Nb2Te3 in P21/m was studied in optPBE-vdW, where its density of states within about 0.2 eV of the Fermi level equals 0.523 states/eV per atom.
The (110) facet of Zn₂Ba in Imma (film 8.4 angstroms in thickness) was studied in AM05, where its density of states within about 0.2 eV of the Fermi level equals 0.689 states/eV per atom.
AuPdCs₂O₄ in Amm2 was studied in hybrid DFT (HSE06), where its density of states within about 0.2 eV of the Fermi level equals 0.276 states/eV per atom.
Within hybrid DFT (HSE06), the (110) facet of Ni₃Ta₂ in P4/nmm (film 4.4 angstroms in thickness) is found to have a density of states within about 0.2 eV of the Fermi level of 0.444 states/eV per atom.
Within DFT (LDA), a (010)-oriented slab of ScAsTe (ca. 8 Å thick, in the ordered crystal's own setting, outermost As sites occupied by Bi) is found to have a density of states within about 0.2 eV of the Fermi level of 0.739 states/eV per atom.
BiTaTi₂ in P4/mmm was studied in DFT-PBEsol, where its density of states within about 0.2 eV of the Fermi level equals 0.772 states/eV per atom, its mean Fermi velocity equals 3.285 10⁵ m/s, its shear modulus (Hill average) equals 68.67 GPa, its Young's modulus (Hill average) equals 175.7 GPa, its elastic constant C11 equals 213.3 GPa and its elastic constant C12 equals 104.8 GPa.
Within hybrid DFT (HSE06), the (001) surface of Pt5Ni4 in C2/m (7.6 Å film) is found to have a density of states within about 0.2 eV of the Fermi level of 0.376 states/eV per atom, a spin polarisation near the Fermi level of -33.21 % and a largest spin moment on one atom of 1.349 μB.
The (001) surface of Ca4PdIn in C2/c (8.4 Å film) was studied in rev-vdW-DF2, where its density of states within about 0.2 eV of the Fermi level equals 0.698 states/eV per atom.
Within DFT (LDA), Bi₂In₆Ni in P6̄2m (remark: doubtful) is found to have a density of states within about 0.2 eV of the Fermi level of 0.411 states/eV per atom.
The (110) facet of NbZr₃HfN₅ in I4mm (film 6.8 angstroms in thickness) was studied in optPBE-vdW (remark: doubtful: the cells may differ in a second way, such as a distortion that only some of them made, so their differences needn't come from the stated change), where its density of states within about 0.2 eV of the Fermi level equals 0.391 states/eV per atom.
The (100) surface of YSc2ZrSb2 in I4mm (8.3 Å film) was studied in hybrid DFT (HSE06), where its density of states within about 0.2 eV of the Fermi level equals 0.721 states/eV per atom.
Within vdW-DF-cx, the (100) facet of Cr₂Sc₂CSi₂ in C2/m (film 12.7 angstroms in thickness) is found to have a density of states within about 0.2 eV of the Fermi level of 0.590 states/eV per atom, a spin polarisation near the Fermi level of 12.80 % and a largest spin moment on one atom of 2.914 μB.
Within DFT (LDA), the (110) facet of CoTi₄Zr in P4/mmm (film 8.3 angstroms in thickness) is found to have a density of states within about 0.2 eV of the Fermi level of 1.283 states/eV per atom and a largest spin moment on one atom of 0.002 μB.
The (101̄0) facet of RuScSi in P6̄2m (film 5.9 angstroms in thickness) was studied in HISS+SOC, where its density of states within about 0.2 eV of the Fermi level equals 0.451 states/eV per atom.
The (311) facet of L12 FeNi₃ in Pm3̄m (film 4.2 angstroms in thickness) was studied in DFT (r2SCAN), where its density of states within about 0.2 eV of the Fermi level equals 0.699 states/eV per atom, its spin polarisation near the Fermi level equals -59.41 % and its largest spin moment on one atom equals 3.304 μB.
Within r2SCAN+D3(BJ)+SOC, Pd4AuSn in C2/m is found to have a density of states within about 0.2 eV of the Fermi level of 0.382 states/eV per atom.